Calculated properties

LaAuO2 [R-3m], (11-20) surface, 3.9 Å film
functional: PBEsol+D3
CBM depth below vacuum: 1.37 eV

MgZn2S2Se [P3m1], (11-20) surface plane, 7.9-Å-thick slab
functional: DFT-PBEsol
CBM depth below vacuum: 3.74 eV

Mg2CdHg2S5 [I-4m2], (100) surface, 6.1 Å film
functional: DFT (LDA)
remark: doubtful: the cells may differ in a second way, such as a distortion that only some of them made, so their differences needn't come from the stated change
CBM depth below vacuum: 4.47 eV

InAlNSb [R3m], (11-20) surface plane, 3.9-Å-thick slab
functional: DFT-PBE
CBM depth below vacuum: 3.73 eV

Bi2Te2Se, nanosheet
functional: DFT-HSE06
CBM depth below vacuum: 4.52 eV

NaBeAs [P63/mmc], (11-20) surface plane, 7.6-Å-thick slab
functional: LAK
CBM depth below vacuum: 2.63 eV

tungsten disulfide (WS2), neutral S-on-W antisite in a sheet, supercell of 36 atoms
functional: DFT-HSE06
CBM depth below vacuum: 4.70 eV

Bi2Sb2SeTe5 [Pm], sheet, 1 layer
functional: PBE+D3(BJ)
remark: doubtful
CBM depth below vacuum: 4.44 eV

Ga2AlP2As [P3m1], (11-20) surface plane, 3.9-Å-thick slab
functional: DFT-r2SCAN
CBM depth below vacuum: 3.68 eV

Hf2S3Se [Cm], nanosheet, layer number N = 1
functional: r2SCAN+D3(BJ)
CBM depth below vacuum: 5.07 eV

Ca2OsH6 [Fm-3m], (111) surface plane, 8.3-Å-thick slab
functional: PBE0@PBE
CBM depth below vacuum: 0.61 eV

trirutile-type lithium hexafluorotitanate, (001) surface plane, 13.6-Å-thick slab
functional: r2SCAN+D3(BJ)-ATM
CBM depth below vacuum: 3.66 eV

In2GaP3 [P3m1], (11-20) surface, 8.1 Å film
functional: DFT-PBEsol
CBM depth below vacuum: 4.03 eV

SnGeO4 [P-421m], (100) surface plane, 9.3-Å-thick slab
functional: DFT-HSE06
CBM depth below vacuum: 6.18 eV

Bi2Sb2Se3Te3 [Cm], nanosheet, 2-layer stack
functional: RPBE+D3
remark: doubtful
CBM depth below vacuum: 4.77 eV

cadmium chloride (CdCl2) [R-3m], nanosheet, layer number N = 1
functional: r2SCAN+D4
CBM depth below vacuum: 3.69 eV